Computed values

orthorhombic Ca$_5$Sn$_2$ (112) (Cccm) by r²SCAN => γ$_{surf}$ 0.63 J/m²
KLa2Te3 (Immm), (130) surface by r2SCAN+rVV10 => electron work function 2.76 eV
cubic Zr$_2$CoRu (211) (Fm$\bar{3}$m) by r²SCAN => electron work function 3.50 eV
hexagonal yttrium scandate (YScO$_3$) (P6$_3$cm) by r²SCAN => modulus of rigidity (G) 76 GPa, E 197 GPa
rock-salt RbBr (Fm-3m) by r2SCAN+rVV10 => net magnetic moment μ 0.00 μB per atom
monoclinic alumina (Al$_2$O$_3$) (C2/c) by r²SCAN => formation energy -3.27 eV/atom [experiment: Al2O3 (corundum, R-3c): formation enthalpy -1675.7 kJ/mol (298 K, internally consistent dataset, optimised value)]
tetragonal Ca$_2$Sc$_8$Pt$_9$ (P4/mmm) by r²SCAN => mean atomic volume 19.2 Å^3/atom
rhombohedral FeCo$_3$Ge$_4$ (R3) by r²SCAN => bulk modulus K 166 GPa
monoclinic GdHf$_{16}$V(CN$_2$)$_9$N$_{18}$ (Cm) by r²SCAN (remark: the magnetic order is undecided) => highest magnetic moment on any atom 6.82 Bohr magnetons, saturation magnetisation μ_0M_s 0.10 T, energy advantage of parallel spin alignment over the best alternative arrangement 0.0 meV per magnetic atom
monoclinic ZnAu$_2$O$_4$ (C2/m) by HSEsol => calculated smallest valence-to-conduction band separation at the same k-point 2.72 eV, calculated band gap with SOC 2.58 eV, crystal density 10.35 g/cc, energy relative to the most stable decomposition products -29 meV per atom
PbHg6Al8Te20 (I-4) by r²SCAN => net magnetic moment μ 0.00 μB per atom
KC3ON4H (C2/c) by PBE0 => calculated smallest valence-to-conduction band separation at the same k-point 4.71 eV, crystal density 1.96 g/cc, energy relative to the most stable decomposition products 46 meV per atom